Simulation summary

Ga3AlSeTe5 (space group Cm), (010) surface, 8.3 Å film by GAM => ionization potential (IP) 5.17 eV
Pb<sub>2</sub>Pt (space group #140), (100) surface, 7.0 Å thin film by r²SCAN => mean NN distance 2.778 Å, z<sub>max</sub> − z<sub>min</sub> of the slab's atomic positions 5.524 Å, minimum nearest-neighbour distance 2.744 Å
Mo<sub>3</sub>WTaN<sub>5</sub> (space group #156), manganese-on-tungsten substitution, on 1 of 4 sublattice sites by SCAN+rVV10 (remark: doubtful: it includes the strain energy of another functional's geometry) => substitution energy -1.40 eV
Al<sub>4</sub>NiPt<sub>2</sub> (space group #166), (10-10) surface, 3.6 Å thin film by r²SCAN => N(E) within ~0.2 eV of E<sub>F</sub> 0.518 states/eV per atom